Simulation summary

| crystal | symmetry | functional | ratio of absorption cross-section to particle volume for a small sphere suspended in water at wavelengths of 400 to 700 nm [μm²/μm³] | ratio of absorption cross-section to particle volume for a small sphere suspended in water at wavelengths of 700 to 1350 nm [μm²/μm³] |
|---|---|---|---|---|
| Ag-Zn-Al compound Ag$_{7}$ZnAl$_{4}$ | C2/m | r2SCAN | 15 | 3.8 |